Computed values

Within PBEsol, gallium monophosphide (GaP) [F-43m, #216] (fully relaxed (111)[-1-12] shear deformation) (remark: the same calculation in r2SCAN missed its lab check) is found to have a theoretical shear strength at the first true-stress peak of 12.0 GPa. Within ωB97M-V/C-PCM//B3LYP-D4, Si–Si bond breaking in SiF3–SiH2CH3 by OH⁻ in aqueous medium, a molecular model of carbon-doped silicon (extra explicit waters: 3, etchant: 1 M, mechanism: associative) (remark: this method missed its lab check) is found to have a Gibbs free energy of activation ΔG‡ at 25 °C for the greatest climb from the reactants or any previously reached minimum of 90.2 kJ mol⁻¹ and a log10 of the pseudo-first-order Eyring rate constant per bond in s⁻¹ at 25 °C and 1 mol/L etchant of -3.0. Within RPBE ΔSCF on r2SCAN+rVV10 geometries, an O atom (bonded to N) of intact adsorbed Co(CO)3(NO) on (111) surface of iridium with 25% of its fcc hollows occupied by oxygen in a 2×2 superstructure (at a coverage of 0.98/nm²) (remark: its lab check passed, but had no case like this; partly dissociated, with a bond stretched by over 18%; at best metastable, as a reacted form is lower) is found to have a BE(O 1s) relative to the Fermi edge with single-line experimental calibration of 531.11 eV. A lanthanum atom occupying a hafnium lattice site neighboring interstitial hydrogen (La_Hf–H_i) in ordered Hf0.5Zr0.5O2 [Pc, #7] (polar orthorhombic phase, Hf and Zr in alternate (001) planes, charge -1, spin 1/2, about C1 symmetry, nucleus: La with 8 O at 2.23 to 2.96 Å and 1 H at 2.46 Å, part of the defect, 3.43 Å from the atom with the most spin) was studied in r2SCAN on HSE06 geometries (remark: hardly checked against measurements for such a metal; this charge is never the stable one; the isotropic part lacks core polarization), where its isotropic part of the ¹³⁹La hyperfine tensor equals -4.62 MHz and its axial component T of the ¹³⁹La A-tensor (A∥ = a_iso + 2T) equals 5.16 MHz. An In atom (bonded to 4 O; to 5 O without the defect; 1.93 Å from the defect) at an O vacancy (charge 0; the missing O was bonded to 2 In and 1 Zn; nearest metals Zn at 1.2 Å, In at 1.9 Å, In at 2.1 Å, Zn at 3.2 Å and Zn at 3.4 Å) in a-InZnO (In:Zn = 1:3) was studied in r²SCAN (remark: such values missed their lab check, which had only other elements; a learned potential made the glass), where its quadrupole coupling constant C_Q of ¹¹⁵In equals -304 MHz and its EFG tensor asymmetry equals 0.77. Within B3LYP-D4/C-PCM, the first intermediate on the reaction profile for Ga-Sb bond breaking in water with HBr as the etchant (GaSb represented by the Ga(OH)2(H2O)-SbH2 cluster) (3 further explicit waters, etchant at 1 mol/L, its parts already together, a path on which the metal first binds the new group; at this point: with the bond whole and a new group other than water on the metal) is found to have a distance between the central Ga and the leaving Sb of 2.626 angstrom, a d(Ga–Br) of the new bond of 2.420 angstrom and a new bond–leaving group bond angle of 118 °. Within r²SCAN, a Ga atom (bonded to 4 O; 2.81 Å from the defect) at an O vacancy (charge +2; the missing O was bonded to 3 In; nearest metals In at 2.7 Å, In at 2.7 Å, Ga at 2.8 Å, In at 2.9 Å and In at 3.2 Å) in a-InGaO (In:Ga = 1:1) (remark: not checked against measurements; a learned potential made the glass; without the cell's charged background, about 0.2 eV higher per unit of positive charge; with the core hole its sign may differ) is found to have a Ga 1s XPS binding energy shift (initial-state approximation) referenced to the mean of all Ga sites in the defect-free film of 0.00 eV and an initial-state contribution to the Ga 1s binding energy shift, referenced to the same atom with no defect present of 0.09 eV. Within r²SCAN, interstitial aluminum (Al_i) in elemental silicon (Si) (q = +2, spin S = 1/2) is found to have an Al–Si distance to the 4 nearest Si neighbors of 2.48 angstrom, a k_stretch(Al–Si) for the 4 nearest Si atoms of 5.1 eV/Å², an interatomic distance r between Al and its 5th–10th closest Si atoms of 2.76 angstrom and a k_stretch(Al–Si) for the 5th–10th nearest Si of 1.8 eV/Å². polar o-Hf0.5Zr0.5O2 with 12.5% of the cations replaced by Ce (coherent with the (111) plane of the polar phase at 0% biaxial strain, in its own most stable orientation, one SQS supercell (Hf14Zr14Ce4O64)) was studied in r²SCAN (remark: not checked against measurements), where its shortest axis of the pseudocubic unit cell equals 5.110 angstrom, its intermediate edge length of the pseudocubic cell equals 5.143 angstrom and its longest pseudocubic axis equals 5.300 angstrom. Within HSE06, a silicon-on-carbon antisite defect neighboring interstitial fluorine (Si_C–F_i) in 4H-carborundum [P63mc, #186] (C(h) site, total magnetization 0 μ_B (q = +1) and 1 μ_B (q = 0), metastable structure at q = +1) (remark: one charge is never the lowest (negative U); from an extrapolated curve; such values missed their lab check) is found to have a lattice relaxation energy in charge state 0, starting from the relaxed structure of charge state +1 of 2.14 eV. interstitial O near the interface of amorphous Al2O3 on amorphous InGaZn4O7 (0.1 Å into the amorphous Al2O3 from interface 1, bonded to 2 O at charge +2, bonded to 2 Al + 3 Zn at charge -2, Fermi level at the VBM of amorphous InGaZn4O7, against O2 molecules) was studied in r²SCAN (remark: one site in one model; the defect moves or rebonds away from this site; not converged with the cell's size; not checked against measurements), where its E_f (q = -1) equals 1.30 eV. Within DD-r2SCAN, a carbon atom occupying an arsenic lattice site neighboring a sulfur atom occupying an arsenic lattice site (C_As–S_As) in gallium monoarsenide (GaAs) (most stable geometry for each charge state) is found to have a relaxation volume in charge state 0 of -29.5 Å^3, a lowest (most negative or least positive) strain derivative of the formation energy among defect orientations, (001) biaxial tension, q = 0 of 150 meV/%, an upper bound over defect orientations of the formation energy change per unit tensile biaxial strain in the (001) plane, defect charge 0 of 162 meV/%, a lowest slope of formation energy vs. tensile strain among defect orientations, uniaxial stress along [110], charge 0 of 66 meV/% and a strain sensitivity of the defect formation energy under [110] uniaxial tensile stress, signed maximum over orientations (q = 0) of 84 meV/%. A chlorine atom occupying an oxygen lattice site neighboring a zirconium atom occupying an aluminum lattice site (Cl_O–Zr_Al) in alpha-aluminum(III) oxide [R-3c, #167] (charge 0, spin 1, about C1 symmetry, nucleus: Cl with 3 Al at 2.11 to 2.26 Å and 1 Zr at 2.35 Å, part of the defect, 2.35 Å from the atom with the most spin) was studied in PBEsol on HSE06 geometries (remark: the ground state is unsure), where its ³⁵Cl quadrupole coupling constant equals 16.0 MHz and its net spin within the atom's Voronoi cell equals 0.146 electrons. Within ωB97M(2) with measured sublimation enthalpies, the reaction W((CH3)3CN)2(N(CH3)2)2(g) + CH3OH(g) → W(s) + HN(CH3)2(g) + CH3NCH2(g) + 2 CH3CN(g) + CO(g) + 4 CH4(g) (remark: the same calculation in ωB97M-V missed its lab check) is found to have a ΔrH(298 K) of 2.40 eV. Within r2SCAN ΔSCF on r2SCAN+rVV10 geometries, a C atom (in C9H17N2Zr; bonded to H, 2 C and Zr; one of 5 alike) of the adsorbed product of the step O-H* + ZrCp(NMe2)3 → O-Zr(C5H5)(NMe2)2* + HNMe2 on hydroxylated monoclinic HfO2(001) surface (7.6 bridging OH/nm²) (at a coverage of 0.95/nm²) (remark: its lab check passed, but had no case like this; the product may have lower forms) is found to have a C 1s BE (vs. E_vac of the adsorbate-free surface, one-point calibration to experiment) of 289.79 eV. moly disilicide (MoSi2) [I4/mmm, #139] (stoichiometric composition) was studied in PBEsol + transition-state theory with r2SCAN vibrations (remark: the same calculation in r2SCAN missed its lab check on diffusion in compounds; may not be converged with the cell's size; a lower path may exist), where its activation energy for net-transport (non-tracer) diffusion of Si in the basal plane at 300 °C equals 2.95 eV, its log10 D of Si (D in cm²/s, net transport, not tracer) at 100 °C, perpendicular to the c axis equals -40.7, its log10 D of Si (D in cm²/s, net transport, not tracer) at 300 °C, perpendicular to the c axis equals -26.9 and its log10 D of Si (D in cm²/s, net transport, not tracer) at 400 °C, perpendicular to the c axis equals -23.0. Al on C's site next to B on C's site in C [Fd-3m] (charge +1, spin 1/2, about Cs symmetry, nucleus: B with 3 C at 1.53 Å and 1 Al at 1.92 Å, part of the defect, 3.13 Å from the atom with the most spin) was studied in r2SCAN on HSE06 geometries (remark: probably depends on the cell's size), where its ¹¹B quadrupolar coupling constant CQ equals 4.17 MHz and its net spin within the atom's Voronoi cell equals 0.004 electrons. The band of the skeletal bend at CH bonded to two C and Ru (mixed with the skeletal bend at CH bonded to two C and two Ru; antisymmetric Ru-C stretch of CH bonded to two C and Ru; the 4th highest in wavenumber of 4 such; one mode per cell) at the reacting site after the step RuCp2 → C10H9Ru* + H* (RuCp2 dissociates at a C-H bond of a ring) on bare ruthenium (0001) substrate (lateral cell size 1.0 nm²) was studied in rev-vdW-DF2 (remark: not checked against measurements; the product may have lower forms), where its IR intensity per cell from the dynamic dipole normal to the surface equals 0.0 km/mol. Ir(acac)(cod) + SiHCl3 → Ir(SiCl3)(cod) + Hacac (gas phase) (Hacac: acetylacetone (enol), acac: acetylacetonate, cod: 1,5-cyclooctadiene) was studied in r2SCAN-D4//ωB97X-D3(BJ) (remark: not checked against measurements; an atom bridges the metal and another atom in the product), where its ΔHr(T = 298 K) equals 93.3 kJ mol⁻¹. Within LC-ωPBE-D3(BJ)/SMD//B3LYP-D4, the oxidation of the Ge–Si bond in GeH(OH)2-SiH3 (a cluster model of SiGe) by aqueous H2O2 in the presence of HCl (3 more explicit waters, c(etchant) = 1 mol/L, etchant preassembled, oxidation in multiple steps) (remark: this method missed its lab check) is found to have a Gibbs free energy change from the separated reactants to the product complex at 25 °C of -449.3 kJ mol⁻¹. Within HSE06 on r2SCAN geometries, an O atom (bonded to 1 In and 3 Zn; 2.57 Å from the defect) at an O vacancy with one H 2.3 Å away (charge -1; as H on metal; the missing O was bonded to 1 In and 3 Zn; the metals nearest to the vacant site are In at 1.5 Å, Zn at 1.7 Å, Zn at 1.9 Å, Zn at 2.4 Å and Zn at 3.4 Å) in a-InZnO (In:Zn = 1:1) (remark: such values missed their lab check; a learned potential made the glass; it may ionize in a larger cell; metals trap two of the electrons, and in HSE06 such forms are almost never as stable as charge +1) is found to have a C_Q(¹⁷O) of -3.97 MHz. Within HSE06, a manganese atom occupying a titanium lattice site (Mn_Ti) in tetragonal strontium titanium trioxide [I4/mcm, #140] (total magnetization (μB): 3 for q = 0, 4 for q = -1) (remark: depends on the cell's size; may include a distortion of the host itself; such energies were too low in their lab check) is found to have a Franck-Condon photoionization energy for electron release from charge -1 of 2.54 eV and a vertical photoluminescence energy for hole capture at charge -1 of 0.81 eV. Within HSE06 (partly with r2SCAN force constants) + T-matrix, a lithium atom occupying an indium lattice site (Li_In) in bixbyite diindium trioxide [Ia-3, #206] (In site of C2 symmetry, charge state +1, 1 unpaired electrons) (remark: not checked against measurements; the defect's scattering is probably a little low; a charged defect's resonance can depend on the cell's size; leaves out scattering by the defect's spin or reorientation; rough, as an atom is too loosely held to be harmonic) is found to have a first (lowest) phonon-scattering resonance frequency, from phase shifts, whether sharp or broad of 3.0 THz. the aqueous cleavage of the Si-O bond of Si(OH)F2-OSi(OH)3 (a cluster model of SiO2) by H2F3⁻ (3 further explicit waters, etchant at 1 mol/L, associative path) was studied in ωB97M-V/SMD//B3LYP-D4 (remark: this method missed its lab check), where its electronic energy of the third intermediate (an adduct) with respect to the isolated reactants equals -124.9 kJ mol⁻¹, its TS4 electronic energy for the H-transfer step referenced to the reactants at infinite separation equals -112.4 kJ mol⁻¹, its E_rel of intermediate 4 (adduct, electronic energy, zero at isolated reactants) equals -115.3 kJ mol⁻¹, its electronic energy of the fifth transition state relative to the separated reactants (Si-O breaks and H transfer) equals -95.6 kJ/mol and its electronic energy of the product complex relative to the isolated reactants equals -103.4 kJ mol⁻¹.